Crystal & Symmetry & System & Method & Remark & CBM effective mass [m0] \\
\hline
ZrSnPtS6 & P-31c, no. 163 & - & r2SCAN+rVV10 & - & 2.26 \\
C8H6N2O2Se4 & P-1, no. 2 & - & r2SCAN+D3(BJ)-ATM & doubtful & 0.70 \\
HfZr3SiO10 & R3m & - & r2SCAN & doubtful & 1.82 \\
K3Tl2AuO2Te & P-4m2, no. 115 & - & r2SCAN+D3(BJ)-ATM & - & 0.59 \\
Ba2PbGe2O7 & I4/mmm, no. 139 & under an applied pressure of 10 GPa & r2SCAN & - & 0.52 \\
H3Te2 & P1, no. 1 & - & rev-vdW-DF2 & - & 0.45 \\
boron nitride & P-6m2, no. 187 & - & r2SCAN+rVV10 & doubtful: the k-points may have missed a band edge, or a crossing of bands & 0.79 \\
SnPb2TeO4Br2 & Amm2, no. 38 & (100) in-plane biaxial strain of -1.2% & r2SCAN+SOC & - & 0.35 \\